Calculated properties

trigonal cesium potassium cadmium chloride (Cs3KCd2Cl8) (space group P-3m1) was studied in r2SCAN+rVV10 shifted to the HSE06 gap, where its onset of direct absorption at 1 per μm equals 5.55 eV, its calculated onset above band gap equals 0.02 eV, its onset of direct absorption at 10 per μm equals 6.14 eV, its direct absorption at 589 nm equals 0.00 per μm and its efficiency of an ideal solar cell 0.5 μm thick by direct absorption equals 0.0 %.
monoclinic rubidium lithium cadmium chloride (RbLiCdCl4) (space group P21/m) was studied in r2SCAN+rVV10 shifted to the HSE06 gap, where its onset of direct absorption at 1 per μm equals 5.06 eV, its calculated onset above band gap equals 0.06 eV, its onset of direct absorption at 10 per μm equals 5.76 eV, its direct absorption at 589 nm equals 0.00 per μm and its efficiency of an ideal solar cell 0.5 μm thick by direct absorption equals 0.0 %.
YAcNpO6 (space group P-31c) was studied in r2SCAN shifted to the HSE06 gap, where its onset of direct absorption at 1 per μm equals 4.01 eV, its calculated onset above band gap equals 0.06 eV, its onset of direct absorption at 10 per μm equals 4.97 eV, its direct absorption at 589 nm equals 0.00 per μm and its efficiency of an ideal solar cell 0.5 μm thick by direct absorption equals 0.0 %.
Within r2SCAN+U shifted to the HSE06 gap, CeNdO2Cl2 (space group P4mm) (remark: 4f levels left out) is found to have an onset of direct absorption at 1 per μm of 5.23 eV, a calculated onset above band gap of 1.80 eV, an onset of direct absorption at 10 per μm of 7.32 eV, a direct absorption at 589 nm of 0.00 per μm and an efficiency of an ideal solar cell 0.5 μm thick by direct absorption of 0.0 %.
Within r2SCAN+rVV10 shifted to the HSE06 gap, monoclinic Ge2IBr3 (space group C2/m) is found to have an onset of direct absorption at 1 per μm of 3.03 eV, a calculated onset above band gap of 0.29 eV, an onset of direct absorption at 10 per μm of 3.62 eV, a direct absorption at 589 nm of 0.00 per μm and an efficiency of an ideal solar cell 0.5 μm thick by direct absorption of 4.8 %.
NiCo3F8 (space group P1) was studied in r2SCAN+U shifted to the HSE06 gap, where its onset of direct absorption at 1 per μm equals 5.18 eV, its calculated onset above band gap equals 0.29 eV, its onset of direct absorption at 10 per μm equals 6.44 eV, its direct absorption at 589 nm equals 0.00 per μm and its efficiency of an ideal solar cell 0.5 μm thick by direct absorption equals 0.0 %.
triclinic Ca3Cr3(PO4)4 (space group P-1) was studied in r2SCAN+U shifted to the HSE06 gap, where its onset of direct absorption at 1 per μm equals 4.62 eV, its calculated onset above band gap equals 0.08 eV, its onset of direct absorption at 10 per μm equals 6.97 eV, its direct absorption at 589 nm equals 0.00 per μm and its efficiency of an ideal solar cell 0.5 μm thick by direct absorption equals 0.0 %.
Within r2SCAN+U shifted to the HSE06 gap, Li3Mn2Cl7 (space group Cmc21) is found to have an onset of direct absorption at 1 per μm of 5.66 eV, a calculated onset above band gap of 0.16 eV, an onset of direct absorption at 10 per μm of 5.81 eV, a direct absorption at 589 nm of 0.00 per μm and an efficiency of an ideal solar cell 0.5 μm thick by direct absorption of 0.0 %.
Within r2SCAN shifted to the HSE06 gap, Sr4Y3F17 (space group P1) is found to have an onset of direct absorption at 1 per μm of 9.43 eV, a calculated onset above band gap of 0.68 eV, an onset of direct absorption at 10 per μm of 10.48 eV, a direct absorption at 589 nm of 0.00 per μm and an efficiency of an ideal solar cell 0.5 μm thick by direct absorption of 0.0 %.
Within r2SCAN shifted to the HSE06 gap, tetragonal lanthanum palladium oxide (La2Pd2O5) (space group P42/m) is found to have an onset of direct absorption at 1 per μm of 3.17 eV, a calculated onset above band gap of 0.30 eV, an onset of direct absorption at 10 per μm of 3.38 eV, a direct absorption at 589 nm of 0.00 per μm and an efficiency of an ideal solar cell 0.5 μm thick by direct absorption of 3.2 %.
Within r2SCAN shifted to the HSE06 gap, Bi6UO12 (space group R-3) is found to have an onset of direct absorption at 1 per μm of 4.15 eV, a calculated onset above band gap of 0.83 eV, an onset of direct absorption at 10 per μm of 4.42 eV, a direct absorption at 589 nm of 0.00 per μm and an efficiency of an ideal solar cell 0.5 μm thick by direct absorption of 0.3 %.
trigonal lanthanum yttrium neptunium oxide (LaYNpO6) (space group P-31c) was studied in r2SCAN shifted to the HSE06 gap, where its onset of direct absorption at 1 per μm equals 4.09 eV, its calculated onset above band gap equals 0.15 eV, its onset of direct absorption at 10 per μm equals 4.99 eV, its direct absorption at 589 nm equals 0.00 per μm and its efficiency of an ideal solar cell 0.5 μm thick by direct absorption equals 0.0 %.
monoclinic Sr3(PO4)2 (space group P21/c) was studied in r2SCAN shifted to the HSE06 gap, where its onset of direct absorption at 1 per μm equals 7.38 eV, its calculated onset above band gap equals 1.27 eV, its onset of direct absorption at 10 per μm equals 7.96 eV, its direct absorption at 589 nm equals 0.00 per μm and its efficiency of an ideal solar cell 0.5 μm thick by direct absorption equals 0.0 %.
scheelite-type CaCrO4 was studied in r2SCAN shifted to the HSE06 gap, where its onset of direct absorption at 1 per μm equals 3.82 eV, its calculated onset above band gap equals 0.24 eV, its onset of direct absorption at 10 per μm equals 4.02 eV, its direct absorption at 589 nm equals 0.00 per μm and its efficiency of an ideal solar cell 0.5 μm thick by direct absorption equals 0.3 %.
tetragonal YIn(PO4)2 (space group I-4m2) was studied in r2SCAN shifted to the HSE06 gap, where its onset of direct absorption at 1 per μm equals 5.99 eV, its calculated onset above band gap equals 0.70 eV, its onset of direct absorption at 10 per μm equals 6.68 eV, its direct absorption at 589 nm equals 0.00 per μm and its efficiency of an ideal solar cell 0.5 μm thick by direct absorption equals 0.0 %.
CuTc2O8 (space group P-1) was studied in r2SCAN+rVV10 shifted to the HSE06 gap, where its onset of direct absorption at 1 per μm equals 3.78 eV, its calculated onset above band gap equals 0.05 eV, its onset of direct absorption at 10 per μm equals 4.20 eV, its direct absorption at 589 nm equals 0.00 per μm and its efficiency of an ideal solar cell 0.5 μm thick by direct absorption equals 0.2 %.
monoclinic CdSn2O2Br2 (space group C2/m) was studied in r2SCAN+rVV10 shifted to the HSE06 gap, where its onset of direct absorption at 1 per μm equals 2.89 eV, its calculated onset above band gap equals 0.11 eV, its onset of direct absorption at 10 per μm equals 3.73 eV, its direct absorption at 589 nm equals 0.00 per μm and its efficiency of an ideal solar cell 0.5 μm thick by direct absorption equals 5.3 %.
monoclinic C3H7N2O4PS (space group P21/c) was studied in r2SCAN+rVV10 shifted to the HSE06 gap, where its onset of direct absorption at 1 per μm equals 4.76 eV, its calculated onset above band gap equals 0.00 eV, its onset of direct absorption at 10 per μm equals 4.81 eV, its direct absorption at 589 nm equals 0.00 per μm and its efficiency of an ideal solar cell 0.5 μm thick by direct absorption equals 0.0 %.
triclinic C6H7BrO4 (space group P-1) was studied in r2SCAN+rVV10 shifted to the HSE06 gap, where its onset of direct absorption at 1 per μm equals 5.84 eV, its calculated onset above band gap equals 0.15 eV, its onset of direct absorption at 10 per μm equals 6.04 eV, its direct absorption at 589 nm equals 0.00 per μm and its efficiency of an ideal solar cell 0.5 μm thick by direct absorption equals 0.0 %.
rhombohedral sodium calcium lead fluoride (Na2CaPbF6) (space group R3) was studied in r2SCAN shifted to the HSE06 gap+SOC, where its onset of direct absorption at 1 per μm equals 5.79 eV, its calculated onset above band gap equals 0.01 eV, its onset of direct absorption at 10 per μm equals 5.91 eV, its direct absorption at 589 nm equals 0.00 per μm and its efficiency of an ideal solar cell 0.5 μm thick by direct absorption equals 0.0 %.
triclinic C14H19IN2 (space group P-1) was studied in r2SCAN+rVV10 shifted to the HSE06 gap, where its onset of direct absorption at 1 per μm equals 4.65 eV, its calculated onset above band gap equals 0.03 eV, its onset of direct absorption at 10 per μm equals 4.71 eV, its direct absorption at 589 nm equals 0.00 per μm and its efficiency of an ideal solar cell 0.5 μm thick by direct absorption equals 0.0 %.
monoclinic barium chromium oxide (Ba2CrO4) (space group P21/c) was studied in r2SCAN+U shifted to the HSE06 gap, where its onset of direct absorption at 1 per μm equals 3.53 eV, its calculated onset above band gap equals 0.22 eV, its onset of direct absorption at 10 per μm equals 3.74 eV, its direct absorption at 589 nm equals 0.00 per μm and its efficiency of an ideal solar cell 0.5 μm thick by direct absorption equals 1.3 %.
Within r2SCAN+rVV10 shifted to the HSE06 gap, triclinic C26H42Cl4N4O (space group P1) is found to have an onset of direct absorption at 1 per μm of 4.06 eV, a calculated onset above band gap of 0.01 eV, an onset of direct absorption at 10 per μm of 4.35 eV, a direct absorption at 589 nm of 0.00 per μm and an efficiency of an ideal solar cell 0.5 μm thick by direct absorption of 0.0 %.
Within r2SCAN+rVV10 shifted to the HSE06 gap, orthorhombic CsHI (space group Immm) is found to have an onset of direct absorption at 1 per μm of 5.14 eV, a calculated onset above band gap of 0.05 eV, an onset of direct absorption at 10 per μm of 5.41 eV, a direct absorption at 589 nm of 0.00 per μm and an efficiency of an ideal solar cell 0.5 μm thick by direct absorption of 0.0 %.